Computed values

β-Si3N4(0001) surface terminated with 6.0 NH2 and 6.0 NH per nm², band of the wag of NH2 bonded to Hf and Si (mixed with the Si-N stretch of NH2 bonded to Hf and Si; the 4th highest in wavenumber of 4 such; one mode per cell) at the reacting site after the step N-H* + HfI4 → N-HfI3* + HI, cell area 1.5 nm² by rev-vdW-DF2 (remark: not checked against measurements; the product may have lower forms; less sure, as it couples to atoms that were held) → absolute IR intensity A per cell (E-field perpendicular to the surface) 1.3 km/mol
Si, defect pair of a substitutional Au atom and a substitutional S atom, charge +1, spin 1, about C3v symmetry, nucleus: Si with 4 Si at 2.35 to 2.36 Å, 7.7 Å from the atom with the most spin, mean of 6 alike by r²SCAN on HSE06 geometries (remark: the ground state is unsure) → integrated spin magnetization in the atom's Voronoi volume 0.016 electrons
near-interfacial oxygen vacancy in the HfO2/Si(001) system, 2.7 Å into the amorphous HfO2 from interface 1, the upper (001) face of Si against HfO2, total charge 0, reaction: the O vacancy + H2 → 2 H on its cations by RPBE (remark: one path at one site in one model; the H2 is bound to the site; a doubtful saddle; no saddle lies above both ends; not checked against measurements) → apparent activation energy relative to the separated neutral site and gas-phase H2 0.94 eV
carbon-doped oxide (SiCOH) with one CH3 per Si (amorphous Si22C22O33H66 model), reaction Si-O + H2S → Si-SH + H-O of one molecule with one Si-O bond, at one 1.65 Å bond picked for a low product, with the attacked Si bonded to 3 O and 1 C, and the leaving O to 2 Si at an angle of 128° to the bond, at the transition state by r²SCAN+rVV10 (remark: the glass is a bond-switching model) → Bader atomic charge Q of the attacked silicon centre 2.96 e, Bader charge q(O) of the leaving atom -1.50 e, Bader charge of the sulfur from the molecule -0.53 e, AIM charge on the hydrogen atom being transferred 0.61 e
Ge(110) surface with each topmost Ge atom bonded to one H atom, etch step (*Ge)(*GeH)Ge(OH)2 + H2O(g) + H2O(g) → (*Ge)Ge(OH)3 + *GeH2 + H2O(g) (H2O breaking the Ge-Ge chain bond, with a second H2O as the proton's relay; once the site has reacted with 1 H2O), 1.36 nm² surface cell by rev-vdW-DF2//r²SCAN+rVV10 (remark: r2SCAN+rVV10 missed its lab check on barriers; a higher saddle may lie on the way; the saddle covers only a later part of the step; the saddle covers only part of the step) → backward activation energy Ea,b (adsorbed products as reference) 0.52 eV
InAs, Bi substituting for As, neutral, defect concentration 1 × 10²⁰ cm⁻³ by HSE06 (partly with r²SCAN force constants) + T-matrix and Boltzmann transport (remark: the same calculation in r2SCAN missed its lab check) → defect contribution to the mean phonon scattering rate at 0.5 THz 0.11 ns⁻¹, defect contribution to the mean phonon scattering rate at 1 THz 11 ns⁻¹, defect contribution to the mean phonon scattering rate at 1.5 THz 46 ns⁻¹, defect contribution to the mean phonon scattering rate at 2 THz 30 ns⁻¹
the reaction CH3CH2CH2C* → CH3CH2CHC* + H* on Si/Ti-terminated C54-TiSi2(131) (axes a < b < c) by rev-vdW-DF2 (remark: not checked against measurements) → reaction energy relative to isolated adsorbed species, without coadsorbate interactions 0.14 eV
MoS2, recoiling S atom, 2H polytype, bonded to 3 Mo, 150-atom cell at 0 K, at r2SCAN+rVV10's lattice, kicked about 3° off [0001], 47° from pointing at a bonded neighbour, on a line that passes 0.2 Å from the S atom 3.1 Å ahead, one trajectory after a recoil of 32.6 eV by r²SCAN molecular dynamics → PKA displacement at t = 444.5 fs 2.13 Å, PKA displacement at t = 663.16 fs 2.83 Å